Computed values

We ran LDA on r2SCAN+rVV10 geometries on a free-standing (100) film of 8 cation layers cut from tetragonal (P42/nmc) Hf0.5Zr0.5O2 (indexed on a 3.6 × 3.6 × 5.2 Å cell, Hf and Zr in alternate planes, with 4 H2O taken up on each face per 37 Å² cell) (remark: not checked against measurements; some molecules are loosely bound and turn easily; sensitive to the arrangement of H) and found that its absolute difference in E_vac between the top and bottom surfaces is 0.00 eV.
When a free-standing (001) film of 6 cation layers cut from β (C2/m) Ga2O3 (indexed on a 12.2 × 3.0 × 5.8 Å cell, 2×1 cell, with 2 × (O replaced by NH) on each face per 37 Å² cell) is calculated with PBEsol on r2SCAN+rVV10 geometries (remark: not checked against measurements; sensitive to the arrangement of H), the absolute difference in E_vac between the top and bottom surfaces is 0.00 eV.
We ran HSE06 on r2SCAN+rVV10 geometries on a substrate-free ZrO2 film 6 cation layers thick, cut parallel to the (100) plane of the monoclinic P21/c crystal (with 3 H2O taken up on each face per 28 Å² cell) (remark: not checked against measurements; some molecules are loosely bound and turn easily; sensitive to the arrangement of H) and found that its absolute difference in E_vac between the top and bottom surfaces is 0.02 eV and its change in ionization potential relative to the bare film (from the bulk VBM, averaged over both surfaces) is -1.19 eV.
When a freestanding (110)-oriented HfO2 thin film 8 cation layers thick, cut from the ferroelectric orthorhombic Pca2_1 phase (polar axis c, with 1 × (O replaced by NH) on each face per 36 Å² cell) is calculated with r2SCAN+rVV10 (remark: not checked against measurements; sensitive to the arrangement of H), the absolute difference in E_vac between the top and bottom surfaces is 0.01 eV and the change in ionization potential relative to the bare film (from the bulk VBM, averaged over both surfaces) is -0.09 eV.
We ran PBEsol on r2SCAN+rVV10 geometries on a free-standing (101) film of 6 cation layers cut from rutile (P42/mnm) TiO2 (2×1 cell, with 1 NH3 taken up on each face per 50 Å² cell) (remark: not checked against measurements; sensitive to the arrangement of H) and found that its absolute difference in E_vac between the top and bottom surfaces is 0.00 eV.